Formula  Space group  Theory  Result  measured
TiS₃  P2₁/m  r2SCAN+rVV10 shifted to the HSE06 gap  index of refraction along b at a wavelength of 589 nm 2.59; refractive index approximately perpendicular to (001) at a wavelength of 589 nm 3.35; refractive index at 589 nm for light polarized at 3° to a 3.52  -
C₇H₁₁N₃O₃  P-1  r2SCAN+rVV10 shifted to the HSE06 gap  refractive index at 589 nm for light polarized at 11° to a 1.50; refractive index at 589 nm at 43° to the c axis 1.82; 589 nm refractive index along an indicatrix axis inclined at 49° to b 1.89  -
C₁₇H₃₈N₄O₃  P1  r2SCAN+rVV10 shifted to the HSE06 gap  refractive index at 589 nm for light polarized at 9° to a 1.58; refractive index at 589 nm at 24° to the c axis 1.60; 589 nm refractive index along an indicatrix axis inclined at 58° to b 1.60  -
Na₂CdBr₄  Cmmm  r2SCAN+rVV10 shifted to the HSE06 gap  refractive index along the a axis at 589 nm 1.82; index of refraction along b at a wavelength of 589 nm 1.83; n (E ∥ c, λ = 589 nm) 1.85  -
C10H10Br2CdN2S2  Fdd2  r2SCAN+rVV10 shifted to the HSE06 gap  refractive index along the a axis at 589 nm 2.05; index of refraction along b at a wavelength of 589 nm 2.01; n (E ∥ c, λ = 589 nm) 1.84  -
C₁₅H₉Br₃N₂O₄S  P-1  r2SCAN+rVV10 shifted to the HSE06 gap  refractive index at 589 nm for light polarized at 37° to a 1.71; 589 nm refractive index along an indicatrix axis inclined at 33° to b 1.94; refractive index at 589 nm at 31° to the c axis 2.23  -
Cs2CaYbBi2  P-4m2  r2SCAN+rVV10 shifted to the HSE06 gap  index of refraction at 589 nm for light polarized perpendicular to the c-axis 2.65; n (E ∥ c, λ = 589 nm) 2.58  -
GaI₂  R3c  r2SCAN+rVV10 shifted to the HSE06 gap  index of refraction at 589 nm for light polarized perpendicular to the c-axis 2.36; n (E ∥ c, λ = 589 nm) 2.41  -
Ca2BiF  P4/nmm  r2SCAN shifted to the HSE06 gap  index of refraction at 589 nm for light polarized perpendicular to the c-axis 3.47; n (E ∥ c, λ = 589 nm) 2.93  -
RbNa(SH)2  I4/m  r2SCAN shifted to the HSE06 gap  index of refraction at 589 nm for light polarized perpendicular to the c-axis 1.81; n (E ∥ c, λ = 589 nm) 1.76  -
Rb₂MgThSe₄  P2/m  r2SCAN+rVV10 shifted to the HSE06 gap  refractive index approximately perpendicular to (001) at a wavelength of 589 nm 2.30; index of refraction along b at a wavelength of 589 nm 2.43; refractive index at 589 nm for light polarized at 7° to a 2.46  -
C₁₄H₈Cu₂N₁₄  P2₁/c  r2SCAN+rVV10 shifted to the HSE06 gap  index of refraction along b at a wavelength of 589 nm 1.67; refractive index at 589 nm nearly parallel to a* 1.73; refractive index at 589 nm at 5° to the c axis 1.86  -
RbAuCl₂  R-3m  r2SCAN+rVV10 shifted to the HSE06 gap  index of refraction at 589 nm for light polarized perpendicular to the c-axis 1.54; n (E ∥ c, λ = 589 nm) 1.71  -
Na₂LiBe₂H₇  P-42₁m  r2SCAN shifted to the HSE06 gap  index of refraction at 589 nm for light polarized perpendicular to the c-axis 1.68; n (E ∥ c, λ = 589 nm) 1.66  -
Y₂AlVO₆  P2₁/c  r2SCAN+U shifted to the HSE06 gap  refractive index at 589 nm for light polarized at 9° to a 2.01; refractive index approximately perpendicular to (001) at a wavelength of 589 nm 2.02; index of refraction along b at a wavelength of 589 nm 2.03  -
Sr₂LaInSe₄  P2/m  r2SCAN+rVV10 shifted to the HSE06 gap  refractive index at 589 nm nearly parallel to a* 2.79; index of refraction along b at a wavelength of 589 nm 2.89; refractive index at 589 nm at 5° to the c axis 3.30  -
KCeZnTe₃  Cmcm  r2SCAN+rVV10 shifted to the HSE06 gap  refractive index along the a axis at 589 nm 2.61; index of refraction along b at a wavelength of 589 nm 2.46; n (E ∥ c, λ = 589 nm) 2.61  -
NaFe₃(SO₄)₂(OH)₆  C2  r2SCAN+U shifted to the HSE06 gap  refractive index at 589 nm for light polarized at 21° to a 1.75; refractive index at 589 nm at 52° to the c axis 1.82; index of refraction along b at a wavelength of 589 nm 1.83  NaFe3(SO4)2(OH)6 (natrojarosite, R-3m): refractive index 1.832 (at 589 nm, in the basal plane)
Rb₄Ce₃BiS₈  R-3m  r2SCAN+rVV10 shifted to the HSE06 gap  index of refraction at 589 nm for light polarized perpendicular to the c-axis 2.17; n (E ∥ c, λ = 589 nm) 2.05  -
Rb₂Bi(ClO₄)₅  P-1  r2SCAN shifted to the HSE06 gap  589 nm refractive index along an indicatrix axis inclined at 29° to b 1.63; refractive index at 589 nm at 60° to the c axis 1.65; refractive index at 589 nm at 30° to the c axis 1.66  -
SrZnNpO₅  C2/c  r2SCAN shifted to the HSE06 gap  refractive index at 589 nm at 9° to the c axis 2.01; index of refraction along b at a wavelength of 589 nm 2.05; refractive index at 589 nm nearly parallel to a* 2.08  -
BaMgZnV₂O₈  Iba2  r2SCAN shifted to the HSE06 gap  refractive index along the a axis at 589 nm 2.05; index of refraction along b at a wavelength of 589 nm 2.09; n (E ∥ c, λ = 589 nm) 2.09  -
SrSbTeO₆  P-31c  r2SCAN shifted to the HSE06 gap  index of refraction at 589 nm for light polarized perpendicular to the c-axis 1.65; n (E ∥ c, λ = 589 nm) 1.88  -
ZnMnIn4S8  Cm  r2SCAN+rVV10 shifted to the HSE06 gap  index of refraction along b at a wavelength of 589 nm 2.52; refractive index n for 589 nm light polarised normal to (001) 2.55; refractive index along the a axis at 589 nm 2.67  -